First-principles data

compound; symmetry; case; functional; remark; result; experiment
OsSi₄P₄; #1; +3% uniaxial strain along [010], other dimensions held; r²SCAN; without LO-TO splitting; highest optical phonon frequency at Γ 509 cm-1; -
c-boron arsenide; -; -1% biaxial strain in the (110) plane; DD-r2SCANH; -; calculated lowest direct bandgap 3.888 eV; unstrained BAs (F-43m): smallest direct gap 4.12 eV (298 K, ellipsometry)
TiNbSi₄C₆; #25; -; r²SCAN; -; "mass per unit volume 3.938 g/cm^3; average nearest-neighbor distance 1.931 Å; lattice parameter along the a axis 3.155 Å; b 3.163 Å; cell length c 13.74 Å; average nearest-neighbor distance at the 4-coordinate Nb site 2.055 Å"; -
Sn2Si2Ge; R3m; -1.6% uniaxial strain along [0001]; PET-OMat-S (machine-learned potential); -; atomic volume 26.8 Å³ per atom; -
Sr₄PbTe₅; #87; -; mBEEF; -; E_form -1.65 eV atom⁻¹; -
W₂IrCo; #139; -; GGA-PBEsol; -; intrinsic resistivity at 300 K 8.1 uOhm cm; -
YCuP; #187; -; GGA-PBEsol; -; B0 121 GPa; -
ordered Sr₀.₅Ca₀.₅GeSe₂; #10; +1.2% biaxial strain in the (001) plane; r2SCAN+rVV10; -; atomic volume 25.7 Å³ per atom; -
Mo₃Al₅; #65; -; GGA-PBEsol; without LO-TO splitting; highest optical phonon frequency at Γ 398 cm-1; -
ScRhAg₂; #139; -; r²SCAN; -; atomic volume 16.7 Å³ per atom; -
VRhSb; #216; at 2.5 GPa; r²SCAN; without LO-TO splitting; highest optical phonon frequency at Γ 222 cm-1; -
C54 titanium disilicide; #70; -0.8% biaxial strain in the (100) plane; HSEsol; -; density of states within about 0.2 eV of the Fermi energy 0.277 states/eV per atom; -